Computed values

Q: What does TASK on r2SCAN geometries give for 4H-SiC (P63mc) doped with 7.6×10²⁰ cm⁻³ Mn (1.56% of the Si sublattice) (periodic supercell, dopant charge state q = 0, k site next to 4 C, undoped r2SCAN cell parameters, site point group 3m, SOC not included) (remark: not checked against measurements; another form is close in energy, and other methods may prefer it)?
A: The computed mean energy of the lowest majority-spin Mn d level in the gap above the valence band edge is 1.19 eV, the computed bottom of the lowest majority-spin Mn d level in the gap (above the valence band edge) is 1.00 eV, the computed top of the lowest in-gap Mn d level in the majority-spin channel, above the VBM is 1.34 eV, the filling of the lowest majority-spin Mn d level in the gap is 52 % and the share on Mn of the lowest majority-spin Mn d level in the gap is 43 %.

Task: estimate the LAK on r2SCAN geometries result for 4H-SiC (P63mc) with Mn on 6.25% of the Si sites (3.0×10²¹ cm⁻³) (periodic array of neutral dopants, site beside 4 C (quasi-cubic), at the undoped r2SCAN lattice, site symmetry 3m, no spin-orbit coupling) (remark: not checked against measurements; another form is close in energy, and other methods may prefer it).
Answer: computed mean energy of the lowest majority-spin Mn d level in the gap above the valence band edge 1.44 eV, computed bottom of the lowest majority-spin Mn d level in the gap (above the valence band edge) 0.64 eV, computed top of the lowest in-gap Mn d level in the majority-spin channel, above the VBM 2.31 eV, filling of the lowest majority-spin Mn d level in the gap 54 % and share on Mn of the lowest majority-spin Mn d level in the gap 55 %